[r2SCAN+rVV10] K3SmAc2Te6 (space group C2/m): electron effective mass for density of states calculations = 1.1 m_0, CB effective density of states at room temperature = 3e+19 cm^-3, E_CB2 − E_CB1 = 0.24 eV, mh* = 0.80 m_0, m*_DOS,h = 1.2 m_0, effective density of states in the valence band at room temperature = 3.1e+19 cm^-3
[DFT-HSE06] RbLuBeF6 (space group P21/m): computed Eg^dir = 9.92 eV, computed energy gap including spin-orbit interaction = 9.78 eV, computed smallest direct gap including spin–orbit coupling (SOC) = 9.89 eV
[DFT-r2SCAN] ZrMnAl (space group Amm2): Zr 4d PDOS at EF (states/eV/Zr atom) = 0.76, Mn 3d PDOS at EF (states/eV/Mn atom) = 0.53, Al 3p PDOS at EF (states/eV/Al atom) = 0.21
[DFT-r2SCAN] Cr3Co3B8 (space group Pmm2): saturation magnetic polarisation Js = 0.039 T, electron spin polarisation at εF = -12 %
[DFT-r2SCAN] Sr2YOsO6 (space group P21/c): VB1–VB2 splitting in the spin channel of the VBM = 0.18 eV
[DFT-HSE06] C2H9N4O4PS (space group P-1): computed band gap Eg = 4.53 eV
[r2SCAN+rVV10] Ba5Fe4S11 (space group Pmn21): electron effective mass for density of states calculations = 7.1 m_0, CB effective density of states at room temperature = 4.7e+20 cm^-3, ΔE to next CB (same spin) = 0.00 eV, mh* = 2.0 m_0, m*_DOS,h = 2.1 m_0, effective density of states in the valence band at room temperature = 7.5e+19 cm^-3
[DFT-r2SCAN] BaPbGeO4 (space group P212121): main component Vzz of the EFG tensor at Ge = -5.05 ×10²¹ V/m², asymmetry parameter of the electric field gradient at Ge = 0.55, magnitude of the Ge quadrupole coupling constant = 23.9 MHz, highest-frequency Ge NQR line = 3.89 MHz
[DFT-r2SCAN] Ca5Rh12Ga7 (space group R-3m): lightness (L*) = 84, colour parameter a* = -5, CIELAB b* = 5, CIELAB chroma = 7
[r2SCAN+U+rVV10] NiSnF6·6H2O (space group R-3): main component Vzz of the EFG tensor at O = -14.5 ×10²¹ V/m², asymmetry parameter of the electric field gradient at O = 0.67, magnitude of the O quadrupole coupling constant = 8.96 MHz, highest-frequency O NQR line = 2.50 MHz, main component Vzz of the EFG tensor at F = 10.6 ×10²¹ V/m², asymmetry parameter of the electric field gradient at F = 0.29
[DFT-r2SCAN] Ca5PdAg4 (space group P4/mmm): average volume per atom = 24.2 A^3/atom
[DFT-r2SCAN] CaIrIn (space group Pnma): average Ca Bader charge = 1.37 e, average Ir Bader charge = -1.67 e, average In Bader charge = 0.30 e